1. interstitial H in amorphous InGaZnO4 of low density (5.53 g/cm³), 168-atom sample no. 4: HSE06 (relaxed in HSE06) (remark: a learned potential made the glass; not checked against measurements; the RPA puts such levels lower in energy; corrected for the glass's own relaxation) thermodynamic transition level (+1/-1) below E_C (most favorable site per charge state, only hydride configurations at q = -1) -0.69 eV, CTL (+1/-1) depth from the CBM, most stable site at each charge -0.16 eV